DFT-r2SCAN run on PdPbI6 [#166], -0.75% biaxial strain in the (0001) plane finished: a = 12.26 angstrom, lattice parameter c = 7.785 angstrom, calculated density = 5.285 g cm⁻³, ⟨d_NN⟩ = 2.796 angstrom, shortest I nearest-neighbour distance = 2.732 angstrom, maximum first-shell bond length around iodine = 2.732 angstrom
DFT-r2SCAN run on HfTiCu [P4/nmm] finished: a = 3.066 angstrom, lattice parameter c = 10.73 angstrom, calculated density = 9.545 g cm⁻³, ⟨d_NN⟩ = 2.724 angstrom, shortest Hf nearest-neighbour distance = 2.860 angstrom, maximum first-shell bond length around hafnium = 3.400 angstrom
DFT-r2SCAN run on Ca2MgHgAs4 [#119] finished: a = 4.084 angstrom, lattice parameter c = 21.77 angstrom, calculated density = 5.533 g cm⁻³, ⟨d_NN⟩ = 2.855 angstrom
DFT-PBEsol run on MgS2O7 [#2] finished: a = 4.925 angstrom, b = 6.952 angstrom, lattice parameter c = 8.294 angstrom, calculated density = 2.442 g cm⁻³, ⟨d_NN⟩ = 1.527 angstrom
DFT-HSE06 run on RuAsP [P2/m] finished: a = 5.246 angstrom, b = 2.914 angstrom, lattice parameter c = 6.030 angstrom, calculated density = 7.459 g cm⁻³, ⟨d_NN⟩ = 2.364 angstrom, β angle of the conventional unit cell = 91.71 degrees [experiment: RuAsP (loellingite, Pnnm): density = 7.41 g/cm³ (298 K)]
DFT-PBEsol run on Ca4FeNi2C5 [#12], +3% biaxial strain in the (001) plane (remark: not the ground state) finished: a = 11.31 angstrom, b = 3.846 angstrom, lattice parameter c = 9.471 angstrom, calculated density = 3.471 g cm⁻³, ⟨d_NN⟩ = 1.893 angstrom, shortest Ca nearest-neighbour distance = 2.535 angstrom
DFT-r2SCAN run on Pd2Pt2Al [#139] finished: a = 2.833 angstrom, lattice parameter c = 18.33 angstrom, calculated density = 14.23 g cm⁻³, ⟨d_NN⟩ = 2.646 angstrom, shortest Pd nearest-neighbour distance = 2.555 angstrom, maximum first-shell bond length around palladium = 2.852 angstrom
DFT-HSE06 run on Ba4TiRuO8 [#65], -1.5% uniaxial strain along [010] finished: a = 5.714 angstrom, b = 12.98 angstrom, lattice parameter c = 5.711 angstrom, calculated density = 6.476 g cm⁻³, ⟨d_NN⟩ = 2.173 angstrom, shortest Ba nearest-neighbour distance = 2.684 angstrom